tetragonal Li2PbO2 (space group #139), (001) surface plane by DFT (r2SCAN) (remark: perhaps lowered by a distortion) => surface energy 2.46 J/m2
triclinic potassium plumbite (space group #2), (01-1) surface plane by DFT (r2SCAN) => surface energy 0.15 J/m2
orthorhombic copper gallium telluride (space group #33), (210) surface plane by r²SCAN+rVV10 => surface energy 0.50 J/m2
Cs12Ag5BiCuTa5Te24 (space group F222), (012) surface by r²SCAN+rVV10 => surface energy 0.22 J/m2
CuZn2Al3O8 (space group R-3m), (01-12) surface by DFT (r2SCAN) (remark: may be polar) => surface energy 1.60 J/m2
AcCuAs2 (space group Imm2), (051) surface by r²SCAN+rVV10 => surface energy 1.05 J/m2
hexagonal Sc3InN2 (space group #194), (10-10) surface plane by DFT (r2SCAN) => surface energy 1.31 J/m2
tetragonal strontium tungstate (space group #141), (310) surface plane by r²SCAN+rVV10 => surface energy 0.60 J/m2
NbMo2O3 (space group P4/mmm), (100) surface by DFT-PBEsol => surface energy 1.78 J/m2
rhombohedral La4O4N (space group #166), (0001) surface plane by r²SCAN+rVV10 => surface energy 0.86 J/m2
Pt4CuAl (space group Cm), (112) surface by DFT (LDA) => surface energy 1.99 J/m2
triclinic Sr4La5In5Ta2O24 (space group #2), (10-1) surface plane by DFT (r2SCAN) => surface energy 1.22 J/m2